compound	space group	case	theory	remark	result
ordered GaSb₀.₅As₀.₅	P6̄m2	-	DFT-r2SCAN	-	ΔE_f 0.03 eV per atom
scandia	C2/m	applied [001]–[010] shear of +1.2%	PET-OMAD-S (machine-learned potential)	-	strain-induced change in total energy 0.361 meV atom⁻¹; τ_shear 0.814 GPa
copper cadmium gallium sulfide CuCd₂GaS₄	Pmn2₁	-	M11	doubtful	optical constant k at λ = 589 nm 0.000
potassium tetratitanate	C2/m	-1.2% [010] uniaxial strain	DFT-HSE06	-	mean atomic volume 13.3 A^3/atom